Calculations on a C atom (in C5H6F3O2; bonded to H, O and 2 C) of reacted trifluoroacetylacetone (enol) (turned into C5H6F3O2 (with H from the slab, on Si)) on hydrogen-passivated Si(100)-2×1 surface with a single H on every dimer atom (coverage 0.85 × 10¹⁴ cm⁻²) with PBEsol ΔSCF on r2SCAN+rVV10 geometries (remark: its lab check passed, but had no case like this; other products may be lower) yield a C 1s core-electron binding energy (CEBE) from the adsorbate-free substrate's vacuum level on a scale anchored to one measured line of 291.65 eV.